Simulation summary

Task: estimate the r2SCAN result for Lu₃AlO₆(21-31) surface [R-3, rhombohedral].
Answer: surface energy σ 1.46 J/m²

Task: estimate the r2SCAN result for Tl₂Cu₂S₃(100) surface [Pnma, orthorhombic].
Answer: surface energy σ 0.26 J/m²